purple plague (Al2Au)
functional: PBEsol
density of states within about 0.4 eV of the Fermi energy: 0.299 states/eV per atom
arithmetic mean of the Voigt and Reuss shear moduli: 41.93 GPa
E_VRH: 112.2 GPa
C11: 154.6 GPa
C12: 95.72 GPa
C44: 53.13 GPa

Sb2Tl in P6/mmm
functional: TPSS
density of states within about 0.4 eV of the Fermi energy: 0.504 states/eV per atom

AgPtB in P-6m2, 2 + 2 superlattice
functional: HSE06
density of states within about 0.4 eV of the Fermi energy: 0.211 states/eV per atom

Co2CuSn in P4/mmm
functional: BLYP
density of states within about 0.4 eV of the Fermi energy: 1.124 states/eV per atom
spin polarization P close to the Fermi level: -53.68 %
largest local spin magnetic moment μ_spin: 0.614 μ_B

AsCa2PPb2 in P4mm
functional: r²SCAN
density of states within about 0.4 eV of the Fermi energy: 0.225 states/eV per atom
arithmetic mean of the Voigt and Reuss shear moduli: 23.26 GPa
E_VRH: 59.21 GPa
C11: 75.73 GPa
C12: 46.36 GPa
C13: 20.14 GPa

ordered Zn0.5Cd0.5S in P4/nmm, 2/2 superlattice
functional: PBEsol
density of states within about 0.4 eV of the Fermi energy: 0.284 states/eV per atom

Ge2IrRh in Pmc21, 1/1 superlattice
functional: MGGAC
density of states within about 0.4 eV of the Fermi energy: 0.453 states/eV per atom

In2Ru in P4/mmm
functional: v2-sregTM
density of states within about 0.4 eV of the Fermi energy: 0.494 states/eV per atom

NbIrSi in Pnma
functional: r2SCAN+rVV10+SOC
density of states within about 0.4 eV of the Fermi energy: 0.339 states/eV per atom

Al2IrPt in Fm-3m, 1/1 superlattice
functional: r²SCAN
density of states within about 0.4 eV of the Fermi energy: 0.512 states/eV per atom

PtZr in Cmcm
functional: LDA
density of states within about 0.4 eV of the Fermi energy: 0.535 states/eV per atom

A15 SiW3
functional: HSE06
density of states within about 0.4 eV of the Fermi energy: 0.363 states/eV per atom

Zr2TeSe in Pmc21, 1 + 1 superlattice
functional: PBEsol
density of states within about 0.4 eV of the Fermi energy: 0.436 states/eV per atom

Al3Ga3N3P2As in P1, 2 + 2 superlattice
functional: PBEsol
density of states within about 0.4 eV of the Fermi energy: 0.044 states/eV per atom

CoCr2Ir2Ni in Pm, 1/1 superlattice
functional: LDA
density of states within about 0.4 eV of the Fermi energy: 0.989 states/eV per atom

TiZrSSe3 in Pm
functional: rev-vdW-DF2
density of states within about 0.4 eV of the Fermi energy: 0.271 states/eV per atom

A15 PdV3
functional: GAM
density of states within about 0.4 eV of the Fermi energy: 1.450 states/eV per atom

FeK2O6Ru in Fm-3m, 1/1 superlattice
functional: vdW-DF-C09
density of states within about 0.4 eV of the Fermi energy: 0.492 states/eV per atom
spin polarization P close to the Fermi level: 6.99 %
largest local spin magnetic moment μ_spin: 3.362 μ_B

MgTaPtAu in P4mm, 3 + 3 superlattice
functional: PBEsol
density of states within about 0.4 eV of the Fermi energy: 0.472 states/eV per atom

AlGaVZn in I-4m2, 1/1 superlattice
functional: vdW-DF
density of states within about 0.4 eV of the Fermi energy: 0.600 states/eV per atom

GeRuTa in Pnma
functional: PBEsol
density of states within about 0.4 eV of the Fermi energy: 0.610 states/eV per atom

InNb2PdV2 in Cmmm, 1/1 superlattice
functional: r²SCAN
density of states within about 0.4 eV of the Fermi energy: 0.798 states/eV per atom

BaCaIr4Sr2 in Pm, 2/2 superlattice
functional: LDA
density of states within about 0.4 eV of the Fermi energy: 0.549 states/eV per atom

Mo2PSi in P21/c, 2/2 superlattice
functional: rMS-RPBEl
remark: doubtful: the average over energy may be far from the value at the Fermi level itself, and can even change the other way
density of states within about 0.4 eV of the Fermi energy: 0.512 states/eV per atom